Computed values

CoN (space group P-6m2) by WC (remark: doubtful: it includes the strain energy of another functional's geometry) => E − EZB 444.5 meV/atom
Hf2NbFe4Ge4 (space group Immm), no spin by PBEsol => average volume per atom 14.2 A^3/atom
sodium copper lanthanum phosphide NaCu2LaP2 (space group P-3m1, #164) by HSE06 (remark: doubtful: it includes the strain energy of another functional's geometry) => ΔHf -0.83 eV per atom
La-Ag-Au compound La2Ag3Au (space group Pmm2, #25) by BEEF-vdW => DOS within ~0.2 eV of EF 0.940 states/eV per atom
ZrSnSSe3 (space group Cm) by r²SCAN+D3(BJ) => DOS within ~0.2 eV of EF 0.144 states/eV per atom
Pt2Mo-type VNi2 (space group Immm, #71), +3.6% biaxial strain in (001), no Poisson relaxation by PBEsol => DOS within ~0.2 eV of EF 0.967 states/eV per atom, mean Fermi speed 3.180 10⁵ m/s, E_strained − E_unstrained 45.11 meV/atom, mean in-plane stress (negative in compression) 16.56 GPa
lutetium tantalum niobium oxide Lu2TaNbO8 (space group P-1, #2) by PBEsol => theoretical band gap 3.48 eV
Mn2CrGeS6 (space group R3, #146), ε_[0001] = +3%, uniaxial by SOGGA11 => magnetic moment per atom 0.60 μ_B/atom
Ti3CoPt2Si3 (space group P3m1), -2% biaxial strain in the (0001) plane by revTPSS => DOS within ~0.2 eV of EF 0.507 states/eV per atom
Cr-Pd compound CrPd3 (space group I4/mmm, #139), -1.6% (001) biaxial strain by PBEsol+SOC => magnetic moment per atom 0.64 μ_B/atom
CaSnC2O6 (space group R-3, #148), -1.5% (0001) biaxial strain by GW (G0W0 from HSE06) => theoretical band gap 5.84 eV
CaLaPt2Ni6B2 (space group P6/mmm, #191) by PBEsol => DOS within ~0.4 eV of EF 0.453 states/eV per atom